Calculations on a C atom (in C4H8O; bonded to 2 H and 2 C; one of 2 alike) of reacted butanal (inserted into a surface Si-O bond) on amorphous SiO2 surface at a coverage of 4.1 F atoms per nm² (θ = 0.69 nm⁻²) with r2SCAN ΔSCF on r2SCAN+rVV10 geometries (remark: not checked against measurements; one small patch, and a learned potential made the glass; the surface is metastable, as it has a lower form; other products may be lower) yield a core-level C 1s binding-energy shift (relative to C bonded to 2 H and 2 C in gaseous butanal, 1.50 and 1.52 Å from its heavy neighbours) of -0.79 eV, an initial-state part of the C 1s shift (relative to C bonded to 2 H and 2 C in gaseous butanal, 1.50 and 1.52 Å from its heavy neighbours) of 0.06 eV and a final-state (screening) part of the C 1s shift (relative to C bonded to 2 H and 2 C in gaseous butanal, 1.50 and 1.52 Å from its heavy neighbours) of -0.85 eV.